Relaxed structures from a DFT study of these cases:
- an O vacancy with added H near the interface of SiO2 on Si0.75Ge0.25(001) strained to Si
- an O vacancy near the interface of SiO2 on Si0.75Ge0.25(001) strained to Si

They can include metastable forms and reference structures, such as a clean host or a free molecule. Learned potentials proposed many of the starting structures, and made any amorphous part.

A periodic cell (Ge20H7O68Si113, net moment 1 μB), relaxed in HSE06:
208
Lattice="10.8886 0 0 0 10.8886 0 0.5327 0.1803 30.2467" pbc="T T T"
O 2.823 8.197 0.176
O 8.325 2.717 0.273
Si 4.411 4.128 0.642
Si 1.667 7.101 0.612
Si 3.94 9.32 0.649
Si 1.286 1.278 0.719
Si 7.25 1.571 0.775
Si 7.463 7.384 0.783
Si 9.153 9.112 0.761
Si 9.442 3.783 0.855
Si 2.826 5.424 1.86
Si 2.821 0.035 1.983
Si 8.324 5.527 1.984
Si 0.101 8.203 1.975
Si 5.588 8.207 1.955
Si 5.68 2.772 2.058
Si 8.294 10.855 2.103
Si 0.053 2.609 2.184
Si 4.212 1.407 3.326
Si 1.509 4.074 3.32
Si 4.21 6.783 3.27
Si 6.999 4.152 3.401
Si 9.703 6.81 3.381
Si 1.471 9.551 3.352
Si 6.857 9.556 3.413
Si 9.616 1.283 3.524
Si 2.879 2.764 4.71
Ge 5.537 5.449 4.747
Si 2.873 8.176 4.658
Si 8.301 8.191 4.709
Ge 5.508 0.028 4.788
Si 8.312 2.761 4.779
Ge 0.144 5.413 4.759
Ge 0.125 10.822 4.843
Ge 1.521 1.4 6.149
Ge 1.536 6.839 6.129
Ge 6.947 6.844 6.144
Si 4.154 9.506 6.14
Ge 6.931 1.415 6.175
Si 4.193 4.08 6.155
Si 9.663 4.064 6.176
Si 9.61 9.479 6.189
Si 5.547 2.762 7.549
Si 2.87 5.449 7.53
Si 8.305 5.433 7.517
Si 5.543 8.2 7.522
Si 11.002 8.159 7.529
Si 2.846 10.878 7.529
Si 8.294 10.888 7.538
Si 11.013 2.729 7.551
Si 4.185 1.384 8.868
Si 9.635 1.373 8.905
Si 1.518 4.072 8.877
Si 6.95 4.087 8.894
Si 4.199 6.835 8.894
Si 9.648 6.796 8.875
Si 1.476 9.521 8.881
Si 6.917 9.54 8.884
Si 8.289 8.167 10.21
Si 2.879 2.746 10.257
Si 8.296 2.742 10.281
Ge 5.564 5.445 10.274
Ge 11.008 5.406 10.251
Si 2.85 8.206 10.259
Ge 5.531 10.914 10.262
Ge 10.992 10.869 10.288
Si 9.586 9.482 11.632
Ge 1.532 1.384 11.671
Ge 6.888 1.421 11.708
Si 4.217 4.069 11.681
Si 9.662 4.059 11.674
Ge 1.511 6.8 11.656
Ge 6.956 6.84 11.682
Si 4.167 9.567 11.665
Si 11.033 2.728 13.044
Si 2.911 5.439 13.046
Si 8.321 5.415 13.036
Si 10.929 8.115 12.983
Si 5.543 8.245 13.003
Si 8.222 10.822 12.989
Si 2.872 10.914 13.105
Si 5.521 2.785 13.162
Si 9.606 1.292 14.25
Si 1.43 9.451 14.267
Si 1.556 4.083 14.387
Si 9.6 6.796 14.423
Si 4.246 6.885 14.367
Si 6.865 9.539 14.44
Si 6.984 4.136 14.47
Si 4.165 1.424 14.564
Si 10.91 10.741 15.556
Si 8.354 2.647 15.692
Ge 11.032 5.43 15.736
Si 2.783 8.177 15.67
Ge 5.79 5.76 15.804
Si 8.248 8.177 15.772
Si 3.003 2.995 15.925
Ge 5.57 10.938 15.932
O 1.056 0.853 16.335
Si 10.071 3.628 16.927
Si 4.382 4.452 17.048
Si 1.691 6.636 17.044
Si 9.444 9.686 17.025
Si 3.954 9.593 17.093
Si 7.351 1.128 17.181
Si 0.79 2.014 17.427
O 2.288 2.644 17.415
H 2.825 5.652 17.44
Ge 6.951 7.143 17.511
O 8.406 10.834 17.559
H 3.028 10.496 17.828
O 5.319 3.643 18.103
H 9.667 4.034 18.283
O 1.093 7.231 18.441
O 9.989 8.94 18.377
O 7.089 1.876 18.61
Si 5.343 8.543 18.606
O 11.172 1.279 18.774
Si 6.498 3.288 19.124
O 7.644 4.433 19.211
O 9.605 6.424 19.232
Si 10.629 7.687 19.176
Si 8.037 6.004 19.409
O 5.931 9.844 19.441
O 4.752 7.526 19.762
Si 10.913 1.284 20.361
O 5.84 3.131 20.572
O 11.046 8.185 20.652
O 9.332 1.227 20.75
O 0.673 2.644 20.906
Si 5.64 10.423 20.929
O 4.654 0.81 20.978
O 7.74 6.333 20.982
O 0.698 10.82 20.961
O 3.264 3.001 21.213
Si 4.717 2.362 21.433
Si 4.565 7.69 21.369
O 7.038 10.906 21.548
O 1.599 4.993 21.639
Si 10.934 9.483 21.604
O 3.043 7.29 21.725
Si 8.586 0.278 21.841
Si 1.796 3.375 21.791
O 4.925 9.224 21.76
O 9.354 9.746 21.85
O 5.529 6.713 22.208
Si 7.016 6.131 22.421
Si 2.325 6.108 22.558
O 6.968 4.574 22.879
O 5.208 2.543 22.965
O 0.779 9.207 23.005
O 8.71 0.966 23.287
O 1.558 2.837 23.29
O 3.461 5.288 23.363
O 1.323 6.736 23.647
O 7.718 6.974 23.61
Si 6.184 3.51 23.824
H 1.985 3.259 24.04
Si 0.658 8.107 24.176
O 10.015 7.797 24.494
Si 8.071 1.222 24.736
O 7.182 2.57 24.671
O 5.308 4.35 24.893
Si 3.905 5.133 24.895
Si 8.589 7.248 24.945
O 7.173 10.82 25.17
O 2.723 4.229 25.548
O 1.367 8.656 25.498
O 4.05 6.578 25.581
O 9.304 1.47 25.748
O 8.752 5.85 25.76
O 7.946 8.388 25.907
O 5.432 8.838 25.97
H 2.83 10.627 26.105
Si 6.872 9.573 26.167
O 0.751 2.699 26.4
Si 4.534 7.674 26.669
Si 2.138 9.462 26.665
Si 10.145 2.254 26.874
Si 2.022 3.584 26.852
O 9.357 3.635 27.219
Si 8.975 5.214 27.231
O 3.234 8.416 27.286
O 3.118 2.649 27.576
O 5.298 4.169 27.663
O 6.908 10.202 27.665
O 1.611 4.793 27.827
O 5.385 6.849 27.783
O 1.075 9.974 27.774
O 5.358 1.467 27.998
O 10.179 6.047 27.951
O 10.331 1.197 28.094
O 7.599 5.393 28.05
Si 4.564 2.847 28.261
Si 6.021 5.465 28.339
Si 6.146 0.254 28.739
Si 0.576 5.545 28.806
Si 11.014 10.786 28.799
O 9.919 9.764 29.43
O 1.39 6.737 29.529
H 7.718 7.326 29.596
O 5.105 10.217 29.564
O 7.217 0.957 29.714
O 4.403 3.156 29.842
O 10.912 4.477 29.873
O 5.777 5.377 29.945
H 2.375 2.406 30.002
O 0.961 0.372 30.09
